Simulation summary

Crystal & Symmetry & Case & Theory & Remark & Debye temperature ΘD from the average sound velocity [K] & observed \\
\hline
Re₃Pd₅ & Cmmm & - & MACE-MPA-0 (machine-learned potential) & - & 358.0 & - \\
Al₂STe₂ & Imm2 & - & r2SCAN meta-GGA & - & 229.2 & - \\
BaAl₂Zr₂O₈ & P3̄ & - & r2SCAN meta-GGA & - & 328.2 & - \\
Sc₂SbTe & R3̄m & - & DFT (PBEsol) & - & 295.3 & - \\
Cs2SiCl5Br & I4mm & - & r2SCAN meta-GGA & - & 149.2 & - \\
Sc2AlSb & Cmcm & - & r2SCAN meta-GGA & - & 338.6 & - \\
Ba4NiAu & C2/m & - & r2SCAN meta-GGA & - & 101.5 & - \\
beta1-K₂UF₆ & - & - & r2SCAN meta-GGA & - & 286.4 & - \\
W₂CrMn & Fm3̄m & - & DFT (PBEsol) & doubtful & 413.2 & - \\
Rb2MgCl2Br2 & I4/mmm & - & DFT (PBEsol) & - & 181.8 & - \\
ordered Ba₁.₅Sr₁.₅PbSi₀.₅Ge₁.₅ & C2 & - & DFT (PBEsol) & - & 199.2 & - \\
Sc2SbS & R-3m & - & HSE06 hybrid DFT & - & 403.0 & - \\
CsSnH & P2₁/m & - & r2SCAN meta-GGA & - & 117.1 & - \\
Sn & P63/mmc & - & r2SCAN meta-GGA & - & 215.6 & Sn (I41/amd): Debye temperature = 196 K (calorimetric) \\
NaNi₂In₂ & C2/m & on the lattice of SrNi2In2 & r2SCAN meta-GGA & - & 217.0 & - \\
TiNiSi₃ & Cmmm & - & DFT (PBEsol) & - & 578.8 & - \\